HSEsol predicts that Nb<sub>2</sub>VPt in P4<sub>2</sub>/mmc (spins alternating (100) planes) has an electronic density of states near the Fermi level (within about 0.4 eV) of 0.543 states/eV per atom and a maximum local spin moment of 0.969 μ_B. AM05 gives Sc<sub>5</sub>Pt<sub>4</sub>Si in P4/mmm (remark: doubtful) an electronic density of states near the Fermi level (within about 0.2 eV) of 0.556 states/eV per atom. PET-MAD-S 1.6 (machine-learned potential) predicts that MoWPt<sub>4</sub> in C2/m has a B<sub>0</sub> of 259 GPa. v2-sregTM predicts that Fe<sub>5</sub>Si in P-3m1 (+0.5% biaxial strain in the (0001) plane) has a net spin moment of 1.6 μB per atom. r²SCAN gives dizirconium silicide in I4/mmm a formation energy of -0.7 eV per atom. Experiment gives Zr2Si (I4/mcm) a formation enthalpy of -210 kJ/mol (298 K). r²SCAN predicts that La<sub>2</sub>RhPt<sub>3</sub>Sn<sub>4</sub> in P-4m2 (at 6 GPa) has a relative change in volume ΔV/V<sub>0</sub> of -4.524 %. r²SCAN predicts that Co6BGe2 in P-62m (remark: doubtful) has an atomic volume of 11 Å³ per atom. SevenNet-l3i5 (machine-learned potential) gives Mg<sub>2</sub>Cd<sub>3</sub>ZnO<sub>6</sub> in P2/m (-1.5% uniaxial strain along [010]) an atomic volume of 12 Å³ per atom. GGA-PBEsol gives Rb2MnH4 in I4/mmm (on the lattice of Rb2MgH4) a mean NN distance of 2.198 angstrom and a mean distance between the manganese site and the 6 closest atoms of 1.986 angstrom. DFT-LDA predicts that MnAuPd in I4mm (remark: not the ground state) has a net spin moment of 1.3 μB per atom. SevenNet-l3i5 (machine-learned potential) gives ScTi<sub>2</sub>FeO<sub>6</sub> in R3 an atomic volume of 11 Å³ per atom. PET-OMat-S (machine-learned potential) gives YPdGeSi in Cmcm a Hill shear modulus of 28.83 GPa, a Young's modulus (Voigt–Reuss–Hill average) of 78.80 GPa, an isotropic Poisson ratio (VRH) of 0.367, a longitudinal sound speed in the polycrystalline material of 4.591 km/s, a v<sub>t</sub> (polycrystal) of 2.105 km/s and a Debye temperature (elastic) of 265.2 K.